DFT results

* BiSbTe (Pnma): r²SCAN+rVV10 V/N 33.1 Å^3/atom
* LiGaO2 (Pnma): r²SCAN+rVV10 shear modulus μ 100 GPa, Young's modulus E 249 GPa